First-principles data

Formula & Symmetry & System & Method & Formation energy from the elements [eV per atom] & experimental value \\
\hline
tetragonal RbTl$_4$Te$_3$ & #123 & - & r2SCAN+rVV10 & -0.40 & - \\
tetragonal CsCd$_4$As$_2$I$_3$ & #131 & - & r2SCAN+rVV10 & -0.63 & - \\
orthorhombic CrSeBr & #59 & - & DFT (r2SCAN) & -0.95 & - \\
TcNb$_{2}$B$_{2}$ & #127 & - & DFT (r2SCAN) & -0.75 & - \\
Cs2RbCoCl6 & Fm-3m & no spin & r2SCAN+rVV10 & -1.80 & - \\
rhombohedral TlSbTe$_2$ & #166 & - & rev-vdW-DF2 & -0.21 & - \\
monoclinic Ba$_3$N$_4$ & #5 & - & r2SCAN+rVV10 & -0.67 & - \\
cubic Nb$_4$Mn$_4$GaSb$_3$ & #215 & - & DFT (PBE) & -0.01 & - \\
orthorhombic Na$_3$AsS$_4$ & #31 & - & DFT (r2SCAN) & -0.90 & - \\
rhombohedral LiMg$_4$BiSb$_2$ & #166 & - & DFT (r2SCAN) & -0.50 & - \\
hexagonal Ca$_3$PdPt$_2$Cd$_3$ & #189 & - & DFT (r2SCAN) & -0.75 & - \\
tetragonal ordered HgI$_{0.5}$Cl$_{0.5}$ & #107 & - & r2SCAN+D4 & -0.51 & - \\
trigonal KY$_2$PS$_2$ & #164 & - & DFT (r2SCAN) & -2.08 & - \\
cubic ordered Mg$_{0.5}$Cd$_{0.5}$ & #221 & - & r2SCAN+rVV10 & -0.08 & CdMg (Pmma): formation enthalpy = -16.7 kJ/mol (298 K) \\
Li2Sr2Hg & I4/mmm & - & DFT (r2SCAN) & -0.24 & - \\
rhombohedral RbPbBr$_3$ & #148 & - & r2SCAN+rVV10 & -1.41 & - \\
Be7NbO9F & P2 & - & DFT (r2SCAN) & -2.97 & - \\
Ca2MgGaN3 & Cm & - & DFT (LDA) & -1.04 & - \\
orthorhombic AuPo$_2$Cl & #63 & - & r2SCAN+rVV10 & -0.34 & - \\
Tl3PO4 & P63 & - & r2SCAN+rVV10 & -1.70 & - \\
tetragonal CsPt$_4$Ge$_3$ & #123 & - & r2SCAN+rVV10 & -0.44 & - \\
cubic RbNaSiF$_6$ & #216 & - & DFT (r2SCAN) & -3.32 & - \\
Zn3Ge2Te5 & P3m1 & - & r2SCAN+rVV10 & -0.31 & - \\
NaBa2Mg2Sb2As & P63/mmc & - & DFT (r2SCAN) & -0.98 & - \\